Simulation summary

compound, symmetry, theory, remark, result
NiRb2As2, #63, r²SCAN+rVV10, -, bulk elastic modulus 25 GPa
Cr2SrF6, #12, r²SCAN+U, -, m*h (17° off [10−1]) 28 mₑ
Al2AuPd2, #36, DFT (r2SCAN), -, real part of the relative permittivity at 633 nm -5.2; absorptive part ε2 of the complex permittivity for 633 nm light 11
In2Ag13, #2, DFT (r2SCAN), -, NN Ag–Ag separation 2.87 Å; minimum silver–indium bond distance d_min 2.90 Å
V6O5F19, #8, r²SCAN+U+rVV10 shifted to the HSE06 gap, -, energy at which direct absorption first reaches 1 per micrometre 4.03 eV; computed onset–gap separation (E_onset − E_gap) 0.46 eV; energy at which direct absorption first reaches 10 per micrometre 4.09 eV; direct absorption coefficient at 589 nm 0.00 per μm; ideal solar cell efficiency for a 0.5 μm thick absorber with direct absorption only 0.1 %
ZrCu2Ge, #63, DFT (r2SCAN), -, average Bader charge of Cu -0.42 e; average Bader charge of Zr 1.60 e; average Bader charge of Ge -0.76 e
InIrFeHf, #216, DFT (r2SCAN), -, electron occupation of the 5d subshell per hafnium atom 3.1; occupied Hf 5d band centre relative to EF -2.73 eV; electron occupation of the 3d subshell per iron atom 6.8; occupied Fe 3d band centre relative to EF -2.13 eV; electron occupation of the 5d subshell per iridium atom 8.0; occupied Ir 5d band centre relative to EF -2.96 eV
InBi3Se6, #160, r²SCAN+rVV10, -, average Bader charge of Bi 1.10 e; average Bader charge of In 1.20 e; average Bader charge of Se -0.75 e
Ti2Se2S, #166, r²SCAN+rVV10, -, imaginary part of the interband dielectric function at 3 eV 15; imaginary part of the interband dielectric function at 5 eV 6.1
CuMg4Sc5, #123, DFT (r2SCAN), -, "abs. cross section per particle volume (small sphere in water, 400–700 nm) 25 μm²/μm³; abs. cross section per particle volume (small sphere in water, 700–1350 nm) 6.9 μm²/μm³"
GaCo2Tm6, #71, DFT (r2SCAN), -, elastic stiffness constant C44 36.2 GPa; elastic stiffness constant C55 30.5 GPa; elastic stiffness constant C66 32.4 GPa
AlIr5Ta4, #47, DFT (r2SCAN), "metallic, and in good metals electrons carry most of the heat", Pugh's ratio B/G 2.57; longitudinal speed of sound 4.86 km s⁻¹; transverse sound velocity 2.46 km s⁻¹; Debye-averaged speed of sound 2.76 km s⁻¹; θD 329 K; lower limit of lattice thermal conductivity 0.87 W m⁻¹ K⁻¹
ScCuBi2S5, #36, r²SCAN shifted to the HSE06 gap, -, RI at 589 nm (along a) 3.51; b-axis refractive index at 589 nm 3.38; refractive index along the c axis at 589 nm 3.45
MgMnVP2O8F2, #1, r²SCAN+U, -, heat of formation -2.7 eV atom⁻¹
La4Te2S3, Cmce, r²SCAN+rVV10, -, bulk resistivity times mean free path along the axis where the product is largest 191 ×10⁻¹⁶ Ω m²
Cr2MgO6, #12, r²SCAN+U, -, E_hull 122 meV/atom; volumetric mass density 3.32 g cm⁻³